V2PtSi2 (P4/mbm), (100) surface, 6.2 Å film
functional: PBEsol+DMFT
long-time d-shell moment in the paramagnet (maximum over sites): 0.461 Bohr magnetons
max. instantaneous d moment: 1.984 Bohr magnetons
quasiparticle mass enhancement factor m*/mb: 1.441

Ag2Cs3Cl3Br2 (I4/mmm, #139), (100) facet, thickness t = 10.2 Å
functional: PBEsol
electron affinity χ: 2.80 eV

ScAlGe (P4/nmm), (100) surface, 11.6 Å film
functional: HISS
electron work function: 3.95 eV

NbCo7 (Fm-3m), neutral Nb vacancy, 32-atom cell, Nb-rich
functional: MACE-MPA-0 (machine-learned potential)
ΔEf: 1.81 eV

CuScSrTe3 (Cmcm, #63)
functional: PET-OMAD-S (machine-learned potential)
formation energy from the elements: -1.12 eV per atom

PdTa2 (Fmmm, #69)
functional: MS0
remark: doubtful: it includes the strain energy of another functional's geometry
formation energy from the elements: -0.27 eV per atom

Bi2RuLiO6 (P2_1/c, #14), neutral missing Li atom, 40-atom supercell
functional: r2SCAN+D3(BJ)-ATM
remark: not the ground state
total spin magnetic moment of the cell: 11 Bohr magnetons
largest atomic spin magnetic moment: 1.620 Bohr magnetons

NiPt4Co3 (I4/mmm, #139)
functional: MACE-MPA-0 (machine-learned potential)
formation energy from the elements: -0.09 eV per atom